DFT results

vdW-DF3-opt2 gives GaHgSTe (P-3m1) an E_form of -0.29 eV/atom.

SCAN+rVV10 gives SnBi2Te4 (R-3m) an E_form of -0.17 eV/atom. Experimentally, it has a formation enthalpy of -170.5 kJ/mol, or -0.2524 eV/atom (298 K, EMF).